First-principles data

ωB97M-V/SMD//B3LYP-D4 predicts that the intermediate in the aqueous cleavage of the Si-Br bond of Si(SiH3)3-Br (a cluster model of silicon after a halogen's etch) by acid hydrolysis with H3O⁺ (1 further explicit water, etchant at 1 mol/L, associative path; at this point: adduct) has a Si-Br Wiberg bond order (bond to the leaving group) of 0.40, an intrinsic atomic orbital charge on the central Si of 0.25 e, an intrinsic atomic orbital charge on the leaving Br of -0.51 e and a Si-O Wiberg bond order (new bond) of 0.33.